Simulation summary

| crystal | symmetry | case | method | remark | ¹¹¹Cd isotropic hyperfine coupling constant [MHz] | anisotropic ¹¹¹Cd hyperfine coupling constant b (A∥ = a + 2b) [MHz] |
|---|---|---|---|---|---|---|
| zinc-blende SiGe | F-43m | Cd on Si's site, an ordered alloy, charge -1, spin 1/2, about Cs symmetry, nucleus: Cd with 4 Ge at 2.51 to 2.63 Å, part of the defect, 2.63 Å from the atom with the most spin | r2SCAN on HSE06 geometries | sensitive to the k-mesh; the isotropic part lacks core polarization | 104 | -52.7 |
| wurtzite GaN | No. 186 | vacancy–cadmium defect pair (VN–CdGa), charge +1, spin 1/2, about Cs symmetry, nucleus: Cd with 3 N at 2.17 to 2.18 Å, part of the defect and with the most spin | DD-PBE0 on HSE06 geometries | this charge is never the stable one; the isotropic part lacks core polarization | -379 | -55.4 |